Computed values

formula; space group; case; functional; remark; result
TiTaNbCo; No. 216; -; DFT-HSE06; doubtful: a missing or small moment may come from starting with too little spin, or none; "density of states within about 0.2 eV of the Fermi level 0.808 states/eV per atom; mean Fermi velocity 3.643 10⁵ m/s; shear modulus (Hill average) 67.89 GPa; Young's modulus (Hill average) 181.2 GPa; elastic constant C11 331.2 GPa; elastic constant C12 108.7 GPa"
TiV2CrC4; R3m; on the lattice of ZrV2CrC4; EV93; -; "density of states within about 0.2 eV of the Fermi level 0.498 states/eV per atom; spin polarisation near the Fermi level 11.51 %; largest spin moment on one atom 1.826 μB"